compound	space group	case	method	remark	result
CaMg5Zn2	No. 71	-	PBEsol	-	density of states N(E) averaged over approximately EF ± 0.4 eV 0.399 states/eV per atom; largest normal-mode wavenumber at the simulation cell's Brillouin-zone center 267.9 cm^-1
Ti3Pd4Al	No. 51	neutral missing Ti atom (site 3 of 3), 32-atom cell	PBEsol	-	density of states N(E) averaged over approximately EF ± 0.4 eV 0.946 states/eV per atom; spin polarization ratio near the Fermi energy 6.57 %; total magnetization of the cell 4.206 μ_B; maximum local spin moment 0.495 μ_B
MnRh3Ga2	No. 164	neutral Mn antisite on the Rh site (next to 6 Ga and 2 Mn), 36-atom cell	optB88-vdW	-	density of states N(E) averaged over approximately EF ± 0.4 eV 0.422 states/eV per atom; spin polarization ratio near the Fermi energy 9.75 %; total magnetization of the cell 29.31 μ_B; maximum local spin moment 3.557 μ_B
D019 WIr3	P63/mmc	-	HSE06	-	density of states N(E) averaged over approximately EF ± 0.4 eV 0.440 states/eV per atom
V2HfTa2C5	R3m	neutral Hf vacancy, 40-atom cell	HSE06	-	density of states N(E) averaged over approximately EF ± 0.4 eV 0.232 states/eV per atom
PdNb2Se6	No. 12	-	r2SCAN	-	density of states N(E) averaged over approximately EF ± 0.4 eV 0.181 states/eV per atom
Y6PAs5	No. 12	Zr substitutional on Y (site 1 of 2), 1 in 18	HSE06	doubtful	density of states N(E) averaged over approximately EF ± 0.4 eV 0.108 states/eV per atom
Zr4IrPt	No. 124	neutral missing Ir atom, 24-atom cell	HSEsol	doubtful: the average over energy may be far from the value at the Fermi level itself, and can even change the other way	density of states N(E) averaged over approximately EF ± 0.4 eV 0.918 states/eV per atom
TiNbMo5	Fmm2	Cr substituting for Mo (site 4 of 5), 20% Cr	HSE06	-	density of states N(E) averaged over approximately EF ± 0.4 eV 0.630 states/eV per atom
NbSiSe	No. 129	-	LDA	-	density of states N(E) averaged over approximately EF ± 0.4 eV 0.438 states/eV per atom
Cu5Si2S7	No. 5	neutral S interstitial, 28-atom cell	MS-PBEl	-	density of states N(E) averaged over approximately EF ± 0.4 eV 0.383 states/eV per atom
Ti5TaIn4	P4/mmm	neutral Ta vacancy, 40-atom cell	r2SCAN+SOC	-	density of states N(E) averaged over approximately EF ± 0.4 eV 0.863 states/eV per atom
NbIr3	No. 221	Cr substitutional on Ir, 1 in 24	PBEsol	-	density of states N(E) averaged over approximately EF ± 0.4 eV 0.491 states/eV per atom; spin polarization ratio near the Fermi energy -0.38 %; total magnetization of the cell 1.495 μ_B; maximum local spin moment 1.423 μ_B
B8 AlP	-	Mn substitutional on Al, 1 in 18	HSE06	-	density of states N(E) averaged over approximately EF ± 0.4 eV 0.124 states/eV per atom; spin polarization ratio near the Fermi energy 47.23 %; total magnetization of the cell 3.596 μ_B; maximum local spin moment 3.943 μ_B
Pt5Zn	No. 123	-	SG4	-	density of states N(E) averaged over approximately EF ± 0.4 eV 1.064 states/eV per atom
La3PdAl3Si2	No. 157	-	r2SCAN+SOC	-	density of states N(E) averaged over approximately EF ± 0.4 eV 0.456 states/eV per atom
Nb2Pt9Au	P4/mmm	neutral Pt-on-Nb antisite, 24-atom cell	TM	-	density of states N(E) averaged over approximately EF ± 0.4 eV 0.856 states/eV per atom
La8P3NTe4	No. 166	neutral missing Te atom (site 2 of 2), 32-atom cell	r2SCAN	-	density of states N(E) averaged over approximately EF ± 0.4 eV 0.473 states/eV per atom
Y6Te3Se2	No. 12	-	r2SCAN+rVV10	-	density of states N(E) averaged over approximately EF ± 0.4 eV 0.562 states/eV per atom
ZrTaMo2S8	No. 187	As substitutional on S (site 1 of 4), 1 in 32	GFN1-xTB (tight binding)	doubtful: it relaxed to a cell whose proportions differ from the given one's by over 8%	density of states N(E) averaged over approximately EF ± 0.4 eV 0.384 states/eV per atom
ordered Mo2.5W0.5Al4	No. 38	-	r2SCAN	-	density of states N(E) averaged over approximately EF ± 0.4 eV 0.647 states/eV per atom
CaRhGe2	C2/m	-	HISS	-	density of states N(E) averaged over approximately EF ± 0.4 eV 0.383 states/eV per atom
AuSb2F12	P-1	neutral F vacancy (site 2 of 6), 30-atom cell	r2SCAN	doubtful: a label or description may not fit the structure that was computed	density of states N(E) averaged over approximately EF ± 0.4 eV 0.194 states/eV per atom
RhPt4	No. 166	-	HSE06	-	density of states N(E) averaged over approximately EF ± 0.4 eV 1.176 states/eV per atom
MoRu2Ni	P4/mmm	-	HISS	-	density of states N(E) averaged over approximately EF ± 0.4 eV 0.388 states/eV per atom
Y2HfN3	P-3m1	neutral N vacancy (next to 3 Hf and 3 Y), 24-atom cell	PBEsol	-	density of states N(E) averaged over approximately EF ± 0.4 eV 0.226 states/eV per atom
Ba2AlTe4	P21/m	I substituting for Te (site 1 of 3), 1 in 16	optPBE-vdW	doubtful	density of states N(E) averaged over approximately EF ± 0.4 eV 0.125 states/eV per atom
Fe3Ir13	No. 38	neutral missing Ir atom (site 2 of 7), 32-atom cell	r2SCAN	-	density of states N(E) averaged over approximately EF ± 0.4 eV 0.907 states/eV per atom; spin polarization ratio near the Fermi energy 3.56 %; maximum local spin moment 3.262 μ_B
AgPt3AlGa	Pmc21	-	MS-B86bl	-	density of states N(E) averaged over approximately EF ± 0.4 eV 0.317 states/eV per atom
Ca2Pt7ZnP3	No. 119	neutral missing P atom (4-fold site), 26-atom cell	HSEsol	-	density of states N(E) averaged over approximately EF ± 0.4 eV 0.240 states/eV per atom
Mn3Pt	No. 221	Co substitutional on Mn, 1 in 24	r2SCAN	-	density of states N(E) averaged over approximately EF ± 0.4 eV 1.009 states/eV per atom; spin polarization ratio near the Fermi energy 10.78 %; maximum local spin moment 3.459 μ_B
BaLa5S8	I-4	neutral La vacancy (site 1 of 2), 28-atom cell	MS1	doubtful: the cell, or its vacuum, may be too small for this result	density of states N(E) averaged over approximately EF ± 0.4 eV 0.510 states/eV per atom